Simulation summary

| Compound | Method | Remark | Bond dissociation enthalpy at 298 K [kJ/mol] |
|---|---|---|---|
| gas-phase reaction ZnMe(OAc) → ZnMe + OAc | CCSD(T)//PBE0-D3(BJ) | not checked against measurements; the program warned about an electronic state | 463.4 |